{"compound": "Na2HgO2", "space_group": "I4/mmm", "system": "+2.4% biaxial strain in the (001) plane, other dimensions held", "method": "HSE06@PBE", "computed band-gap energy [eV]": 3.16}